Calculated properties

Compound & Symmetry & experiment & Theory & Result \\
\hline
CdSiP2 & I-42d & smallest direct gap 2.71 eV (chalcopyrite, 90 K, thermoreflectance), band gap 2.2 eV & hybrid DFT (HSE06) & theoretical minimum direct band gap 1.98 eV; theoretical band gap including spin-orbit coupling 1.97 eV \\
ferrous dititanate (FeTi₂O₅) & C2/c & - & hybrid DFT (HSE06) & theoretical minimum direct band gap 1.89 eV \\